Q: What does DFT (PBE) give for KSbSiS4 (space group No. 4)?
A: The magnetic moment is 0.0 μB/atom.

Task: estimate the r²SCAN+rVV10 result for UCuPO (space group P4/nmm).
Answer: magnetic moment 0.0 μB/atom

Q: What does r2SCAN meta-GGA give for rhenium osmium nitride (Re2Os2N) (space group No. 194)?
A: The magnetic moment is 0.0 μB/atom.

Task: estimate the HSE06 hybrid DFT result for CsCl-type CsF.
Answer: magnetic moment 0.0 μB/atom